r2SCAN+rVV10 predicts that the etch step (*O)2SiCl2 + HCl(g) + H2O(g) → (*O)SiCl3 + *OH + H2O(g) (HCl breaking the Si-O back bond, with H2O as the proton's relay; once the site has reacted with 1 HCl) on α-cristobalite SiO2(101) with 4.9 Cl per nm² (1.63 nm² cell) has a Si-Cl distance at the transition state (a bond that the reaction forms) of 2.29 Å, an O-H bond length at the saddle point, shorter of two new bonds of 1.07 angstrom, an O-H distance at the TS (longer of the two bonds formed) of 1.65 angstrom, a scissile Cl–H bond length in the transition structure of 1.73 angstrom, a scissile O–H bond length in the transition structure of 1.02 angstrom and a scissile Si–O bond length in the transition structure of 1.76 angstrom.